DFT results

short-circuited Pt(111)/wurtzite Al₀.₆₇Sc₀.₃₃N(0001)/Pt(111) capacitor, film: 12 cation layers, single domain, alloy ordering: zigzag minority-cation chains, electrodes: FCC Pt strained to film, interfaces: abrupt / r2SCAN+rVV10 (remark: not checked against measurements) / out-of-plane polarization Pz of the film's central structure, evaluated at zero field with the nonpolar layered hexagonal phase as the reference 107.5 μC/cm2 / electric displacement field at the center of the film 108.1 μC/cm2 / εzz at the film center (relative to bulk at the same in-plane lattice) 0.1 % / average out-of-plane polar off-centering of cations relative to anions in the bulk 0.50 Å
amorphous oxide with a metal composition of In:Ga:Zn = 2:1:1, O atom (bonded to 2 In, 1 Ga and 1 Zn; 3.59 Å from the defect) at an O vacancy holding two H (charge 0; as two H on metals; the missing O was bonded to 3 In and 1 Zn; nearest metals In at 2.0 Å, In at 2.2 Å, In at 2.3 Å, Zn at 3.1 Å and Ga at 3.6 Å) / r2SCAN (remark: not checked against measurements; a learned potential made the glass; with the core hole its sign may differ) / initial-state oxygen 1s core-electron binding energy minus its mean value in the film without defects 0.59 eV / initial-state ΔBE(O 1s) vs. the same atom without the defect -0.01 eV